Simulation summary

gas-phase reaction AlHMe2 + H2O → AlMe2(OH) + H2 / r²SCAN-D4//PBE0-D3(BJ) (remark: not checked against measurements) / reaction enthalpy at 298 K -137.6 kJ/mol
unimolecular decomposition of the free MoHF<sub>3</sub> cation to F + MoHF<sub>2</sub>⁺ / ωB97M-V//ωB97X-D3(BJ) (remark: not checked against measurements) / dissociation energy at 0 K 4.64 eV
heavily doped InGaZnO<sub>4</sub> (R3m) in which 3.1×10²¹ antimony atoms per cm³ replace 25% of the gallium atoms, ordered uncharged dopants in a crystal with separate gallium and zinc layers, r2SCAN-optimized lattice of the undoped material, spin-orbit effects ignored / r2SCAN meta-GGA (remark: not checked against measurements; one dopant per cell can't show mixed charge states) / number of free charge carriers in the host bands per impurity atom 0.00
bare TiN(100) surface, inhibitor layer of methanethiol (bound by MeSH → CH3S* + ½ H2), slab cell with a surface area of 1.78 nm² / r²SCAN+rVV10 (remark: this method missed its lab check on layers' densities and losses; its electronic state is in doubt) / mean reaction energy of the molecules added between 0 and 0.6 per nm² -1.33 eV / mean reaction energy of the molecules added between 0.6 and 1.1 per nm² -1.33 eV / mean reaction energy of the molecules added between 1.1 and 2.2 per nm² -1.28 eV / mean reaction energy of the molecules added between 2.2 and 2.8 per nm² -1.31 eV / mean reaction energy of the molecules added between 2.8 and 3.4 per nm² -1.32 eV / mean reaction energy of the molecules added between 3.4 and 3.9 per nm² -1.27 eV
gaseous Zr(OMe)⁻, triplet, anion of: methoxozirconium / ωB97M-V//ωB97X-D3(BJ) (remark: the singlet is spin-contaminated, so the true gap is probably about twice this) / singlet–triplet splitting ΔE<sub>ST</sub> (singlet minus triplet, no ZPE) 0.31 eV
α-cristobalite SiO<sub>2</sub>(101) surface with 4.9 single silanol groups per nm², Hf atom (in C3H10HfNO2; bonded to 2 O and N, and to 2 O of the surface) of the adsorbed product of the step O-Hf(NEtMe)2(OH)* + H2O → O-Hf(NEtMe)(OH)2* + HNEtMe (earlier: Hf(NEtMe)4 binds at O-H and loses NEtMe as HNEtMe, then H2O replaces the grafted group's NEtMe with OH, releasing HNEtMe), θ = 0.61 nm⁻² / HSE06 ΔSCF on r²SCAN+rVV10 geometries (remark: its lab check passed, but had no case like this; its calibration, in a metal, may not carry over; the product may have lower forms; less sure for a transition metal in a compound) / Hf 4f7/2 XPS peak position on a binding-energy scale zeroed at the adsorbate-free surface's vacuum level and calibrated with one measured line 22.17 eV
SrZrO<sub>3</sub> in its perovskite form, P21/m phase, (001) film, biaxial strain of -1% / DFT (PBEsol) (remark: not checked against measurements) / lowest optical phonon frequency at q = 0 (20-atom cell, no non-analytic correction) 94 cm^-1 / highest Γ-point optical phonon frequency (20-atom cell, without LO-TO splitting) 788 cm^-1
Al (Fm-3m), cleavage through a sheet of Pt on Al sites in the (111) plane, 3.63 Pt per nm² or 1 per 4 primitive cells of the plane, neutral cell, cut between atomic planes 2.30 Å apart / r²SCAN+rVV10 on r²SCAN geometries (remark: the same calculation in r2SCAN missed its lab check) / change in relaxed cleavage energy per platinum atom (energy of segregation from the crystal to the cleaved surface, negative means embrittlement) 0.03 eV / relative shift of the relaxed separation work from the pure-crystal value 0.7 %
reaction Ni(iPr-dad)2* → Ni(iPr-dad)* + iPr-dad* on Ni/Si-terminated NiSi(111), iPr-dad: 1,4-diisopropyl-1,4-diazabutadiene / RPBE//rev-vdW-DF2 (remark: the path may rise further; only an estimate, as no saddle converged; the reactant is unbound in this method, so this means little) / activation energy from the adsorbed reactant 0.34 eV
CHOH* ⟶ HCO* + H* at the Ni-terminated (100) facet of δ-phase Ni<sub>2</sub>Si (lattice constants b < a < c) / r²SCAN+rVV10//rev-vdW-DF2 (remark: the same calculation in rev-vdW-DF2 missed its lab check) / activation energy from the adsorbed reactant 0.63 eV
ZrO<sub>2</sub> with the monoclinic P21/c structure, Sr acceptors on 3.12% of the cation sublattice, O-site vacancies (1.56%) providing charge compensation, polar-phase (111) in-plane lattice, ε<sub>∥</sub> = +2%, this phase in its lowest-energy epitaxial orientation, single quasirandom Zr<sub>31</sub>SrO<sub>63</sub> supercell / HSE06 on r²SCAN+rVV10 geometries (remark: not checked against measurements) / energy relative to the polar orthorhombic Pca2_1 film -8.9 meV per formula unit
loss of SiI from cyclo[C(CH<sub>2</sub>CH<sub>3</sub>)(SiI)CHCHCHCH](a) to give EtCp(a) + SiI(a) on CoSi<sub>2</sub> (Si-terminated (111) surface) / rev-vdW-DF2 / transition-state C–Si bond length for the bond being broken 2.43 Å / TS imaginary mode frequency with a frozen slab (absolute value) 185 cm^-1 / net Bader charge on the adsorbate in the activated complex -0.26 e / ΔE<sub>ZPE</sub>‡ for the forward reaction -0.03 eV
the Si-terminated fluorite CoSi2(111) / one sheet of h-BN / Si-terminated fluorite CoSi2(111) junction, listed from the bottom up, matched at 4:9:4 surface cells, close-packed rows parallel, the two leads twinned, taking the sheet's zigzag rows / LAK + Landauer transport (remark: the same calculation in r2SCAN missed its lab check on sharp joins of pure metals; an idealized interface) / resistance-area product 38.9 fΩ m² / mean electron reflectance 97.0 % / areal Landauer conductance 0.02495 ×10¹⁵ S/m²
copper (Fm-3m), yttrium replacing copper at the pure edge (1/2)⟨110⟩ dislocation, dislocation with b = 1/2⟨110⟩ lying along ⟨112⟩ in the (111) slip plane, defect–image distance 8.7 Å along the line / DFT (PBEsol) / Y nearest-neighbour distance in bulk 2.66 Å / Löwdin partial charge of Y in bulk material -0.80 e
low-density amorphous InGaZnO<sub>4</sub> (4.75 g/cm³), O atom (bonded to 1 In, 1 Ga and 2 Zn; 3.12 Å from the defect) at an O vacancy (charge 0; the missing O was bonded to 3 In and 1 Ga; nearest metals In at 1.6 Å, In at 2.2 Å, In at 2.5 Å, Ga at 2.6 Å and Zn at 3.4 Å) / HSE06 on r²SCAN geometries (remark: such values missed their lab check; a learned potential made the glass; the sign means little, as η is near 1) / ¹⁷O quadrupole coupling constant (C_Q) 2.82 MHz
the reaction Ir(CH2CHCCH2)(Cp)* → Ir(Cp)* + CH2CHCCH2* on Ir(211) / harmonic transition-state theory on r²SCAN+rVV10//rev-vdW-DF2 (remark: the same calculation in rev-vdW-DF2 missed its lab check on barriers) / log10 k<sub>fwd</sub> (s⁻¹) at 200 °C 9.3 / log10 k<sub>fwd</sub> (s⁻¹) at 300 °C 10.1 / log10 k<sub>fwd</sub> (s⁻¹) at 400 °C 10.7 / log10 of the reverse rate constant in s⁻¹ at 300 °C, per site at unit coverages 6.3
Y–Si co-doped polar o-phase ZrO<sub>2</sub> (Pca2_1) with Y on 6.25% and Si on 3.12% of cation sites, compensated by vacancies on 1.56% of O sites, zero external stress, one Zr<sub>29</sub>Y<sub>2</sub>SiO<sub>63</sub> SQS supercell, one domain, index 1 for the long axis and 3 for the polar axis, pointing along P relative to fluorite / r2SCAN meta-GGA (remark: not checked against measurements) / C<sub>11</sub> 313 GPa / C<sub>22</sub> 364 GPa / C<sub>33</sub> 368 GPa / C<sub>23</sub> 123 GPa / C<sub>13</sub> 105 GPa / C<sub>12</sub> 125 GPa
3C polytype of SiC (F-43m) with phosphorus substituting for 3.12% of the carbon at a dopant density of 1.5×10²¹ cm⁻³, periodic neutral impurities, r2SCAN lattice of the undoped host, spin-orbit coupling neglected / TASK on r²SCAN geometries (remark: the same calculation in HSE06 missed its lab check) / E<sub>F</sub> − E<sub>V</sub> 2.500 eV / electron Drude effective mass 0.347 mₑ / unscreened plasma energy ħω_p 2.45 eV
diamond cubic silicon, Cd interstitial, total spin moment of 1 μB in the +1 charge state and 0 μB in the 0 charge state, with a metastable structure in the 0 charge state / HISS (remark: one charge is never the lowest (negative U); such values missed their lab check) / Franck–Condon shift d<sub>FC</sub> in charge state +1, from the geometry of charge state 0 0.01 eV / Huang–Rhys factor in charge state +1, starting from the geometry of charge state 0 0.23 / effective phonon energy at charge +1, +1/0 configuration coordinate 34 meV / Franck–Condon shift d<sub>FC</sub> in charge state 0, from the geometry of charge state +1 0.01 eV / Huang–Rhys factor in charge state 0, starting from the geometry of charge state +1 0.23 / effective phonon energy at charge 0, +1/0 configuration coordinate 33 meV
HfO<sub>2</sub>(001) (monoclinic, clean surface), ordered monolayer of the thiol C12H23F3S (R-SH → RS* + H*, R = 12,12,12-trifluorododecyl, H* on a surface anion), molecular coverage 2.53 nm⁻², 2 per periodic cell / optB88-vdW on rev-vdW-DF2 geometries (remark: not checked against measurements; includes a rearrangement of the surface) / reaction energy per molecule relative to the uncoated surface and gas-phase molecules (negative = favorable) -2.92 eV
the reaction NH3* → NH2* + H* on Si-terminated hexagonal MoSi2(10-11) / r²SCAN+rVV10//rev-vdW-DF2 (remark: the same calculation in rev-vdW-DF2 missed its lab check) / activation energy from the adsorbed reactant 0.93 eV / transition-state energy relative to the gas-phase reactant -0.17 eV
F atom elimination from IrF<sub>5</sub> upon gas-phase electron capture to leave the IrF<sub>4</sub>⁻ anion / B2GP-PLYP-D3(BJ)//ωB97X-D3(BJ) (remark: not checked against measurements) / thermodynamic threshold (T = 0 K) -2.30 eV
decomposition of chemisorbed or physisorbed AlCl3 to surface-bound AlCl2 and Cl on Al/Sc-terminated Al3Sc(111) / harmonic transition-state theory on optB88-vdW//rev-vdW-DF2 (remark: the same calculation in rev-vdW-DF2 missed its lab check on barriers) / log10 k<sub>fwd</sub> (s⁻¹) at 200 °C 11.6 / log10 k<sub>fwd</sub> (s⁻¹) at 300 °C 11.8 / log10 k<sub>fwd</sub> (s⁻¹) at 400 °C 11.9 / log10 of the reverse rate constant in s⁻¹ at 300 °C, per site at unit coverages 9.8 / log10 of the reactive uptake coefficient per gas-surface collision at T = 300 °C 0.0
amorphous InGaZnO_x (In/Ga/Zn molar ratio 3/2/1), O atom (bonded to 2 In and 1 Ga; to 3 In and 1 Zn without the defect; 2.42 Å from the defect) at an O vacancy (charge +2; the missing O was bonded to 2 In and 2 Ga; nearest metals In at 2.2 Å, Ga at 2.2 Å, Ga at 2.3 Å, In at 2.4 Å and In at 3.0 Å) / r2SCAN meta-GGA (remark: such values missed their lab check; a learned potential made the glass; includes a lasting rearrangement of the glass) / ¹⁷O quadrupole coupling constant (C_Q) 4.73 MHz / η (EFG) 0.49
the gas-phase dissociation NbBr2⁻ → NbBr⁻ + Br / ωB97M-V//ωB97X-D3(BJ) (remark: not checked against measurements; a ground state's spin is unsure) / dissociation energy at 0 K 4.77 eV
bare Ru(0001), HfCl4 adsorbed on a full inhibitor layer of hexafluoroacetylacetone (enol) (bound by Hhfac → C5HO2F6* + ½ H2; 2.5 per nm²), 1.57 nm² cell, gas at 10 Pa / transition-state theory on optB88-vdW//r²SCAN+rVV10 (remark: not checked against measurements; with estimated vibrations) / log10 of the equilibrium fractional coverage by the intact molecule at 250 °C, ignoring reactions -8.7
gas-phase dissociative ionization e⁻ + GeMe(SiH3) → Ge(SiH3)⁺ + CH3 + 2 e⁻ / PBE0-D3(BJ)//ωB97X-D3(BJ) (remark: not checked against measurements) / thermodynamic threshold (T = 0 K) 10.16 eV
gaseous TiC9ClH21O3, the monomer of Ti2(OiPr)6Cl2, from the crystal with space group P43212, 4 formula units per primitive cell / rev-vdW-DF2 / permanent electric dipole moment (μ) 4.50 D
a shorted capacitor of tetragonal (P4mm) PbZr0.5Ti0.5O3 (001) between Ag(001) electrodes, 17 cation planes thick, ending in (Zr,Ti)O2, ordered alloy, fcc Ag strained to fit the film, abrupt single-domain model / TASK on r²SCAN+rVV10 geometries (remark: not checked against measurements; sensitive to the k-mesh; a band edge is near the Fermi level in r2SCAN+rVV10, so carriers may spill into the film) / electric field across the film thickness (negative when opposing the polarisation) -5.3 MV/cm
nickel disilicide (Fm-3m), substitutional C on the Si site / r2SCAN meta-GGA (remark: not checked against measurements) / relaxation volume ΔV<sub>rel</sub> -7.5 Å3 / rate of change of formation energy with (001) in-plane biaxial tensile strain 46 meV/% / ∂E<sub>form</sub>/∂ε for [100] uniaxial loading with free lateral relaxation, tensile strain positive 14 meV/%
anatase TiO<sub>2</sub> supercell of 8 formula units with 1 Sc substituting for Ti and 1 Cl for O, lowest-energy configuration found, zero stress / HSE06 on r²SCAN+rVV10 geometries (remark: the same calculation in r2SCAN+rVV10 missed its lab check; these methods wrongly put other TiO2 phases below rutile) / ΔE<sub>tot</sub> w.r.t. the rutile-type phase 20.3 meV per formula unit
amorphous In-Zn-O with In:Zn = 1:1, In atom (bonded to 6 O; 2.73 Å from the defect) at an O vacancy holding one H (charge -1; as H on metal; the missing O was bonded to 2 In and 1 Zn; nearest metals In at 1.6 Å, In at 1.8 Å, Zn at 2.3 Å, In at 3.2 Å and In at 3.3 Å) / LAK on r²SCAN geometries (remark: such values missed their lab check, which had only other elements; a learned potential made the glass; the structure isn't a minimum in HSE06; it may ionize in a larger cell; metals trap two of the electrons, and in HSE06 such forms are almost never as stable as charge +1) / ¹¹⁵In quadrupolar coupling constant C_Q 100 MHz